- Ga3Al2P2Sb3 in Cm: DFT-PBEsol P-site bond length averaged over the 4 nearest neighbours 2.403 Å
- AlGaIn₂P₄ in Cm, monoclinic: DFT-r2SCAN P-site bond length averaged over the 4 nearest neighbours 2.461 Å